O-deficient monoclinic Hf0.5Zr0.5O2 (P21/c) with 1.56% of O sites vacant and uncompensated, coherent with the (001) plane of the polar phase at 0% biaxial strain, in its own most stable orientation, one SQS supercell (Hf16Zr16O63) by PBEsol (remark: not checked against measurements) -> calculated band gap Eg (counting any defect levels) 1.30 eV
B1-MgO/B1-CaO (001) superlattice, 2 + 2 cation planes per period, cell relaxed to zero stress, P4/nmm by LDA (remark: not checked against measurements) -> calculated band gap Eg 3.90 eV
vdW trilayer of MoSe2 (AbA, bottom), MoSe2 (CaC, middle) and WSe2 (AcA, top), atomic planes listed from the bottom, A/B/C for anions, layers strained to share one in-plane unit cell by HSE06 on r2SCAN+rVV10 geometries (remark: not checked against measurements) -> calculated band gap Eg 1.63 eV
tetragonal (P42/nmc) Hf0.5Zr0.5O2 with Mg on 3.12% of the cation sites and compensating vacancies on 1.56% of the O sites, clamped to the polar phase's (001) plane at -1% biaxial strain, in its own lowest orientation, one quasi-random Zr16Hf15MgO63 cell by LDA (remark: not checked against measurements) -> calculated band gap Eg (counting any defect levels) 4.08 eV
La,H-codoped polar orthorhombic ZrO2 (Pca2₁) with La on 6.25% of cation sites and H on 3.12% of anion sites, no applied stress, one SQS realization with cell contents Zr30La2O62H2 by HSE06 (remark: not checked against measurements) -> calculated band gap Eg (counting any defect levels) 5.40 eV
rutile-phase TiO2 with 4 substitutional Ge on the Ti sublattice per 8-formula-unit supercell, one SQS supercell relaxed to zero stress, Cm symmetry by r2SCAN+rVV10 (remark: not checked against measurements) -> calculated band gap Eg 1.96 eV
Lu-doped monoclinic HfO2 (P21/c) with Lu on 18.8% of cation sites and charge-compensating vacancies on 4.69% of O sites, no applied stress, one SQS realization with cell contents Hf26Lu6O61 by HSE06 (remark: not checked against measurements) -> calculated band gap Eg (counting any defect levels) 5.26 eV
BaZrO3 with the perovskite structure, (111) film, +2% epitaxial strain, R-3c structure by r2SCAN+rVV10 (remark: not checked against measurements) -> calculated band gap Eg 3.47 eV
defective SrTiO3 in the perovskite structure with 1 O vacancy and 2 Ti-site Y per 4 f.u., lowest in energy of the configurations tested, no applied stress, space group Pm by r2SCAN+rVV10 (remark: not checked against measurements) -> calculated band gap Eg 2.98 eV
Ba-doped monoclinic HfO2 (P21/c) with Ba on 3.12% of cation sites and charge-compensating vacancies on 1.56% of O sites, coherent with the (111) plane of the polar phase at +2% biaxial strain, in its own most stable orientation, one SQS supercell (Hf31BaO63) by HSE06 on r2SCAN+rVV10 geometries (remark: not checked against measurements) -> calculated band gap Eg (counting any defect levels) 5.59 eV
parallel bilayer of HfS2 on H-MoTe2 in AbA BcA stacking, atomic planes listed from the bottom, A/B/C for anions, layers strained to share one in-plane unit cell by r2SCAN+rVV10 (remark: not checked against measurements; rough, as the gap is nearly or fully closed) -> calculated band gap Eg 0.06 eV
vacancy-compensated antipolar Pbca-Hf0.5Zr0.5O2 (6.25 cation% La, 3.12 cation% Si, 1.56% of O sites vacant), no applied stress, one SQS realization with cell contents Zr15Hf14La2SiO63 by LDA (remark: not checked against measurements) -> calculated band gap Eg (counting any defect levels) 3.71 eV
6.25 cat.% Sr-doped ZrO2 in the m-phase (P21/c) with 3.12% of its O sites vacant for charge balance and the dopants progressively filling adjoining cation layers perpendicular to the b direction of the ferroelectric cell, fully relaxed Zr30Sr2O62 supercell by r2SCAN (remark: not checked against measurements) -> calculated band gap Eg (counting any defect levels) 4.07 eV
monoclinic (P21/c) ZrO2 with Pb on 3.12% of the cation sites and compensating vacancies on 1.56% of the O sites, stress-free, one quasi-random Zr31PbO63 cell by HSE06 (remark: not checked against measurements) -> calculated band gap Eg (counting any defect levels) 4.03 eV
untwisted (0°) InSe bilayer with AbbA BccB interlayer registry, out-of-plane pressure of 2 GPa, stacking labeled bottom to top, anions in uppercase by r2SCAN+rVV10 (remark: not checked against measurements) -> calculated band gap Eg 1.40 eV
P21/c ZrO2 with 6.25% of the cations replaced by Y and 6.25% by Nb, coherent with the (001) plane of the polar phase at +2% biaxial strain, in its own most stable orientation, one SQS supercell (Zr28Y2Nb2O64) by r2SCAN (remark: not checked against measurements) -> calculated band gap Eg (counting any defect levels) 3.51 eV
180° domain wall on the (010) plane of Pca2_1 ZrO2, with the tetragonal pattern reversed and the polar layers shifted by half a cell by HSE06 on r2SCAN+rVV10 geometries (remark: not checked against measurements) -> calculated band gap Eg (of a single domain, on the supercell's k-mesh) 5.53 eV, calculated band gap Eg (with the walls, on the supercell's k-mesh) 5.02 eV, valence-band edge shift with respect to the single domain 0.39 eV, conduction band edge relative to a single domain's -0.13 eV
rutile TiO2 with 1 Sn for Ti in 16 formula units, stress-free, space group Fmmm by HSE06 on r2SCAN+rVV10 geometries (remark: not checked against measurements) -> calculated band gap Eg 3.40 eV
Al0.75Sc0.25N:B (8.33 cat%), layered hexagonal structure with the layers fixed flat, -2% biaxial strain relative to the wurtzite phase's (0001) plane, one Al32Sc12B4N48 SQS cell by LDA (remark: the same calculation in HSE06 missed its lab check) -> calculated band gap Eg (counting any defect levels) 1.85 eV
r-TiO2 (rutile phase), (110) film strained 50% of the way to the lattice of SnO2, space group Ima2 by LDA (remark: not checked against measurements; its symmetry isn't settled) -> calculated band gap Eg 2.00 eV
charge-compensated La-doped tetragonal ZrO2 (P42/nmc) with La on 6.25% of cation sites and vacancies on 1.56% of O sites, no applied stress, one SQS realization with cell contents Zr30La2O63 by HSE06 (remark: not checked against measurements; the tetragonal cell is distorted, and is tetragonal only on average) -> calculated band gap Eg (counting any defect levels) 5.61 eV
rs-GaN with 16.7 cation% Zn and 8.33 cation% Nb, no applied stress, one SQS realization with cell contents Ga36Zn8Nb4N48 by HSE06 on r2SCAN+rVV10 geometries (remark: this method missed its lab check) -> calculated band gap Eg (counting any defect levels) 2.29 eV
Sc,F-codoped t-ZrO2 (P42/nmc) with 12.5% Sc on the cation sublattice and 6.25% F on the anion sublattice, no applied stress, one SQS realization with cell contents Zr28Sc4O60F4 by r2SCAN (remark: not checked against measurements; the tetragonal cell has distorted in this method) -> calculated band gap Eg (counting any defect levels) 4.68 eV
antipolar orthorhombic (Pbca) Hf0.5Zr0.5O2 with Ti on 3.12% of the cation sites, stress-free, one quasi-random Zr16Hf15TiO64 cell by HSE06 on r2SCAN+rVV10 geometries (remark: not checked against measurements) -> calculated band gap Eg (counting any defect levels) 4.76 eV